Computed values

Compound; Symmetry; Case; Theory; Result
Ti₂Sn₂SSe₇; P3m1; neutral point defect v_{Sn} (site 1 of 2), 36-atom simulation cell, with respect to the elemental phases; PET-MAD-S 1.6+D3(BJ) (machine-learned potential); formation energy 4.71 eV
NiCu₂Al₂; Cm; -; GGA-PBEsol; formation energy -0.33 eV/atom
ScAgSn(101̄0) surface; P6₃mc; d_slab = 11.8 Å; HSE06 hybrid DFT; computed band gap 0.00 eV
Mo₃CoNi₂Si₃(100) surface; Imm2; d_slab = 7.4 Å; r2SCAN meta-GGA; "mean distance to the nearest neighbour 2.292 Å; distance between the film's outermost nuclei 6.021 Å; shortest distance between two atoms 2.204 Å"